DFT results

[r²SCAN+U] Ca2NiSbO6 (No. 11): magnetic moment = 0.10 μB per atom
[r2SCAN] Ba7Ru4O15Cl2 (No. 166): magnetic moment = 0.07 μB per atom
[r²SCAN+U] MnScWO6 (No. 102): magnetic moment = 0.00 μB per atom
[r²SCAN+U] Rb3SrPu2O9 (Cm): magnetic moment = 0.07 μB per atom
[r2SCAN] LaCoSi3 (No. 65): magnetic moment = 0.00 μB per atom
[r2SCAN] HfNbMnFe (P4mm): magnetic moment = 0.00 μB per atom
[r2SCAN] V3Fe2Ga2 (No. 166): magnetic moment = 0.00 μB per atom
[r²SCAN+rVV10] Cs2AgMnSe4 (No. 70): magnetic moment = 0.25 μB per atom
[r2SCAN] BaCu(SO4)2 (No. 2): magnetic moment = 0.00 μB per atom
[r2SCAN] V2Mn3Ga3 (No. 71): magnetic moment = 0.44 μB per atom
[r²SCAN+U+rVV10] K3CoBr5 (No. 140): magnetic moment = 0.00 μB per atom
[r²SCAN+U] NaCa2VF8 (Cmmm): magnetic moment = 0.17 μB per atom